DFT results

[rev-vdW-DF2] reaction Ru(EtCp)(dmpd)* → Ru(dmpd)* + (EtCp)* on Ru(0001) precovered with 5.0 H per nm², 1.59 nm² cell, dmpd: 2,4-dimethylpentadienyl (remark: the search may have missed a lower arrangement of the layer; DFT didn't follow the whole path; the saddle is mainly another motion than the bond's breaking): Ru-C separation at the saddle point for the dissociating bond = 2.15 Å, rigid-slab imaginary frequency at the first-order saddle point, given as a positive number = 51 cm^-1, total net Bader charge of the adsorbed species in the TS geometry = -0.05 e, zero-point energy correction to the forward activation energy = -0.13 eV
[rev-vdW-DF2] reaction Ru(cyclo[CCHCHCHCH])(Cp)* → Ru(Cp)* + cyclo[CCHCHCHCH]* on Al-terminated RuAl(100): Ru-C separation at the saddle point for the dissociating bond = 3.15 Å, rigid-slab imaginary frequency at the first-order saddle point, given as a positive number = 100 cm^-1, total net Bader charge of the adsorbed species in the TS geometry = -2.68 e, zero-point energy correction to the forward activation energy = -0.04 eV